Computed values

reaction Mo((CH3)3CN)2(N(CH3)2)2* + O* → Mo((CH3)3CN)2(CH3NCH2)(N(CH3)2)* + OH* on Mo(110) precovered with 9.1 O per nm², in-plane cell area 1.75 nm² / rev-vdW-DF2 (remark: this method missed its lab check on clean surfaces' barriers; the clean surface's cell may differ in width) / change in transition-state energy from the clean surface, with both energies relative to the gas 2.11 eV
surface reaction Ru(PF3)5_ads → Ru(PF3)4_ads + PF3_ads on Ru(0001) with a N precoverage of 3.8 × 10¹⁴ atoms/cm², in-plane cell area 1.59 nm² / rev-vdW-DF2 (remark: this method missed its lab check on clean surfaces' barriers; the barrier may be too high, as the path starts above the reactants' lowest state; the clean surface's cell may differ in width; the clean surface's value is doubtful; further bonds break past the saddle) / change in transition-state energy from the clean surface, with both energies relative to the gas 0.55 eV